Ir1 O6 Sr3(111) slab (P2_1/c) by r2SCAN+rVV10 → ionization energy 4.41 eV
Al1 Tc1 Zr2 (Fm-3m) by DFT-r2SCAN → formation energy -0.42 eV/atom
Li3 O4 Ta1 (P2/c) by DFT-r2SCAN → shear modulus 62 GPa, Young's modulus 153 GPa
Ir1 Te2 (C2/m) by DFT-r2SCAN → net magnetic moment 0.00 μB/atom
Ba3Mn2O8 (R-3m), (0001) surface by the study of adsorption in HSE06 (starting from r2SCAN's structures) → adsorption energy of H by HSE06 -0.59 eV
Cu2 Se2 Sn1 Te2 Zn1 (C2), interstitial Co atom by the study of a defect (r2SCAN+rVV10, against HSE06's band edges) → defect's formation energy in mid-gap, under the growth that favours it 1.76 eV, interstitial's formation energy in mid-gap, from its element 1.55 eV
B19 Mg0.5Cd0.5(111) slab by DFT-r2SCAN → surface energy 0.67 J/m2
chalcopyrite BeSnAs2, temperature: 300, doping: 20 by r2SCAN with spin-orbit coupling → conductivity mass with 10²⁰ electrons per cm³ at 300 K 0.38 mₑ, peak power factor with electrons at 300 K for 10 fs 6.7 μW/(cm K²), peak power factor with electrons at 300 K for 10 fs along the best axis 9.5 μW/(cm K²), conductivity mass with 10²⁰ holes per cm³ at 300 K 0.41 mₑ, peak power factor with holes at 300 K for 10 fs 6.3 μW/(cm K²), peak power factor with holes at 300 K for 10 fs along the best axis 6.6 μW/(cm K²)